Q: What does DFT-LDA give for Cr2PdSe6 (space group P-31m) (2 GPa)?
A: The magnetization M is 0.5 Bohr magnetons per atom.

Q: What does r²SCAN give for CoRh6Ni (space group I4/mmm) (in the unit cell of CoRh6Pt) (remark: doubtful)?
A: The magnetization M is 0.4 Bohr magnetons per atom.

Q: What does GGA-PBEsol give for MgVF5 (space group C2/c)?
A: The magnetization M is 0.3 Bohr magnetons per atom.

Q: What does WC give for MnPt5 (space group Cmmm)?
A: The magnetization M is 0.7 Bohr magnetons per atom.

Q: What does r²SCAN give for Pt2PdFe9 (space group P4/mmm) (uniaxial strain ε = -1% along [001])?
A: The magnetization M is 2.3 Bohr magnetons per atom.

Task: estimate the DFT-LDA result for Cr3NbHf2N6 (space group P3m1).
Answer: magnetization M 0.6 Bohr magnetons per atom

Task: estimate the r²SCAN result for Ba2FePbO6 (space group P4/mmm).
Answer: magnetization M 0.4 Bohr magnetons per atom

Task: estimate the GGA-PBEsol result for AgNi2VS4 (space group P-42m).
Answer: magnetization M 0.2 Bohr magnetons per atom

Q: What does BLYP give for In2VF6 (space group C2/m) (collinear AFM, moments changing sign from one (010) plane to the next)?
A: The magnetization M is 0.0 Bohr magnetons per atom.

Q: What does DFT-LDA give for CrNiSi (space group Pnma) (ferromagnetic alignment)?
A: The magnetization M is 0.5 Bohr magnetons per atom.

Q: What does GGA-PBEsol give for SbNi2GaO6 (space group R3)?
A: The magnetization M is 0.0 Bohr magnetons per atom.

Q: What does HSE give for UPtGa5 (space group P4/mmm) (remark: doubtful)?
A: The magnetization M is 0.3 Bohr magnetons per atom.

Task: estimate the MGGAC result for U2PdC2 (space group I4/mmm).
Answer: magnetization M 0.7 Bohr magnetons per atom

Q: What does r²SCAN give for RbMnBiCl6 (space group P312) (on the lattice of CsMnBiCl6)?
A: The magnetization M is 0.6 Bohr magnetons per atom.

Task: estimate the GGA-PBEsol result for Mo3Co3Cu (space group R3m) (4 GPa).
Answer: magnetization M 0.3 Bohr magnetons per atom

Task: estimate the rev-vdW-DF2 result for TiMn2Se6 (space group P-3m1).
Answer: magnetization M 0.6 Bohr magnetons per atom

Task: estimate the TM result for MnCo2Sn (space group Fm-3m).
Answer: magnetization M 1.3 Bohr magnetons per atom
In experiments on MnCo2Sn (Fm-3m), the saturation moment per atom is 1.27 μB.

Task: estimate the r²SCAN result for MnPt7 (space group Cmmm) (under biaxial strain of +1.5% in the (001) plane).
Answer: magnetization M 0.6 Bohr magnetons per atom

Q: What does PBEsol+U give for Y2MnZrS6 (space group R3) (ferromagnetic alignment)?
A: The magnetization M is 0.5 Bohr magnetons per atom.

Q: What does GGA-PBEsol give for Ni12AlAgCu2 (space group P-1)?
A: The magnetization M is 0.3 Bohr magnetons per atom.

Task: estimate the GGA-PBEsol result for Fe2CoMn3 (space group P2/m) (under biaxial strain of -1% in the (010) plane).
Answer: magnetization M 0.0 Bohr magnetons per atom

Q: What does mTASK give for CuFeBr2I2 (space group P1)?
A: The magnetization M is 0.0 Bohr magnetons per atom.

Task: estimate the GGA-PBEsol result for MnNiTe (space group R3m).
Answer: magnetization M 0.0 Bohr magnetons per atom

Task: estimate the DFT-LDA result for ZrPd2Co (space group P4/mmm).
Answer: magnetization M 0.2 Bohr magnetons per atom

Q: What does SOGGA11 give for Cs2NaTiCl6 (space group Fm-3m) (at 3 GPa)?
A: The magnetization M is 0.1 Bohr magnetons per atom.

Q: What does DFT-LDA give for cubic Mn3Ga (space group Fm-3m) (+2% biaxial strain in the (111) plane)?
A: The magnetization M is 0.0 Bohr magnetons per atom.
As measured, Mn3Ga (cubic D0_3, Fm-3m) has a saturation moment per atom of 0.133 μB (film, 300 K, on V-buffered MgO, possible atomic disorder).

Q: What does DFT-LDA give for ZrRuMnAl (space group F-43m) (uniaxial strain ε = -1.6% along [001])?
A: The magnetization M is 0.5 Bohr magnetons per atom.

Q: What does r²SCAN+rVV10 give for Pb4MnSe2Te3 (space group I4mm) (under biaxial strain of -2.4% in the (001) plane) (remark: not the ground state)?
A: The magnetization M is 0.5 Bohr magnetons per atom.

Q: What does r²SCAN give for WMn2GaB4 (space group Pmmm)?
A: The magnetization M is 0.5 Bohr magnetons per atom.

Q: What does DD-r²SCANH give for cubic KMnCl3 (1 GPa)?
A: The magnetization M is 0.0 Bohr magnetons per atom.

Task: estimate the GGA-PBEsol result for CrPd2Ag (space group P4/mmm) (8 GPa).
Answer: magnetization M 0.8 Bohr magnetons per atom

Task: estimate the r²SCAN result for CrVO4 (space group C2/m) (in the unit cell of NiVO4).
Answer: magnetization M 0.5 Bohr magnetons per atom